Simulation summary

Formula, Case, Functional, Remark, "E_def,surf [eV]", Deformation energy of the adsorbate [eV], Adsorbate-surface interaction energy E_int at the adsorbed geometry [eV], non-local van der Waals contribution to the adsorption energy [eV], Change in zero-point vibrational energy on adsorption [eV], Highest adsorbate harmonic frequency [cm-1]
H2O on non-crystalline Si3N4 with surface densities of 4.3 NH2 and 4.3 NH per nm², "intact molecule, surface coverage 0.86 nm^-2", r2SCAN+rVV10, "one small patch, and a learned potential made the glass; the surface is metastable, as it has a lower form", 0.13, 0.02, -0.90, -0.11, 0.10, 3551
"amorphous InGaZnO4 bearing 6.9 OH per nm², with adsorbed ClF3", "intact molecule, surface coverage 0.86 nm^-2", r2SCAN+rVV10, "one small patch, and a learned potential made the glass; the surface is metastable, as it has a lower form; at best metastable, as a reacted form is lower in r2SCAN+rVV10", 0.38, 0.32, -1.98, -0.29, 0.02, 613